Calculations on pyrochlore Gd2Ge2O7 with r2SCAN meta-GGA yield a net moment of 0.0 μB/atom.

Calculations on monoclinic IrPd8Pt2 [C2/m, No. 12] with r2SCAN meta-GGA yield a net moment of 0.4 μB/atom.

With r2SCAN meta-GGA, we obtain for hexagonal VRu3 [P6_3/mmc, No. 194] a net moment of 0.1 μB/atom.

Calculations on tetragonal ScTi2Mo [P4/mmm, No. 123] with r2SCAN meta-GGA yield a net moment of 0.4 μB/atom.

Calculations on tetragonal FePt12Al3 [P4/mmm, No. 123] with r2SCAN meta-GGA yield a net moment of 0.0 μB/atom.

With r2SCAN+U+rVV10, we obtain for monoclinic ScVCl6 [C2/c, No. 15] a net moment of 0.0 μB/atom.

With r2SCAN+U, we obtain for monoclinic PbCd2Ni2O6 [C2/m, No. 12] a net moment of 0.0 μB/atom.

Calculations on Tl2AgCuBr5 [Cmc21] with r2SCAN+U+rVV10 yield a net moment of 0.0 μB/atom.